Formula  Symmetry  System  Functional  Result
ordered Co₂Hf₀.₅Zr₀.₅Si₂  No. 65  -  MACE-MPA-0 (machine-learned potential)  wavenumber of the lowest-lying optical phonon at the Brillouin zone centre (negative if imaginary) 72.31 cm^-1
VWSi₂C₄  No. 156  -  hybrid DFT (HSE06)  wavenumber of the lowest-lying optical phonon at the Brillouin zone centre (negative if imaginary) 86.74 cm^-1
CdZn₂STe₂  No. 119  +3% uniaxial strain along [001], other dimensions held  Stillinger-Weber (force field)  wavenumber of the lowest-lying optical phonon at the Brillouin zone centre (negative if imaginary) 69.81 cm^-1
Cu4SnBi  F-43m  -  DFT (r2SCAN)  wavenumber of the lowest-lying optical phonon at the Brillouin zone centre (negative if imaginary) 76.89 cm^-1
Mg₃Cd₂ZnTe₆  No. 115  -  PET-OMat-S (machine-learned potential)  wavenumber of the lowest-lying optical phonon at the Brillouin zone centre (negative if imaginary) 27.78 cm^-1; lattice thermal conductivity (κxx + κyy + κzz)/3 at 300 K 4.749 W/(m K); lattice contribution to the thermal conductivity normal to the c axis at 300 K 5.316 W/(m K); c-axis κ_lat at 300 K 3.615 W/(m K); isotropic average of the lattice thermal conductivity tensor at 300 K in the absence of isotopic disorder 4.868 W/(m K)
MgBeGe₂P₄  No. 82  +1% biaxial strain in the (110) plane  PET-OMAD-S (machine-learned potential)  wavenumber of the lowest-lying optical phonon at the Brillouin zone centre (negative if imaginary) 111.0 cm^-1
ordered In₀.₅Ga₀.₂₅Al₀.₂₅P  No. 6  -2% uniaxial strain along [010]  DFT (PBEsol)  wavenumber of the lowest-lying optical phonon at the Brillouin zone centre (negative if imaginary) 49.81 cm^-1
ordered InAs₀.₈₇₅Sb₀.₁₂₅  No. 115  -  PET-OMat-S+D3(BJ) (machine-learned potential)  wavenumber of the lowest-lying optical phonon at the Brillouin zone centre (negative if imaginary) 42.75 cm^-1; lattice thermal conductivity (κxx + κyy + κzz)/3 at 300 K 12.02 W/(m K); lattice contribution to the thermal conductivity normal to the c axis at 300 K 11.86 W/(m K); c-axis κ_lat at 300 K 12.35 W/(m K); isotropic average of the lattice thermal conductivity tensor at 300 K in the absence of isotopic disorder 12.05 W/(m K)
ordered Ga₀.₇₅Al₀.₂₅Sb₀.₂₅As₀.₇₅  No. 25  -  DFT (r2SCAN)  wavenumber of the lowest-lying optical phonon at the Brillouin zone centre (negative if imaginary) 60.25 cm^-1
Sc₃In₃BN₇  No. 160  -  DFT (r2SCAN)  wavenumber of the lowest-lying optical phonon at the Brillouin zone centre (negative if imaginary) -627.4 cm^-1
Ag₂CoAl₃  No. 123  on the lattice of Ir2CoAl3  PET-OMat-S (machine-learned potential)  wavenumber of the lowest-lying optical phonon at the Brillouin zone centre (negative if imaginary) 100.0 cm^-1
NbOsBi  No. 216  on the lattice of NbOsSb  HSE12  wavenumber of the lowest-lying optical phonon at the Brillouin zone centre (negative if imaginary) 186.5 cm^-1
BaCdS₂  No. 166  -  DFT (PBEsol)  wavenumber of the lowest-lying optical phonon at the Brillouin zone centre (negative if imaginary) 57.74 cm^-1; mean electronic dielectric constant ε∞ 4.005; long-wavelength refractive index n∞ averaged over polarisation directions 2.001; Δn (ne − no) 0.370
Mg6TiO8  Fm-3m  +1.5% uniaxial strain along [001]  DFT (PBEsol)  wavenumber of the lowest-lying optical phonon at the Brillouin zone centre (negative if imaginary) 182.5 cm^-1
HfTi₂Cu₃  No. 164  -  PET-OMat-S (machine-learned potential)  wavenumber of the lowest-lying optical phonon at the Brillouin zone centre (negative if imaginary) 70.46 cm^-1
TiSi2-type titanium digermanide  -  +2% biaxial strain in the (100) plane, other dimensions held  DFT (r2SCAN)  wavenumber of the lowest-lying optical phonon at the Brillouin zone centre (negative if imaginary) 92.56 cm^-1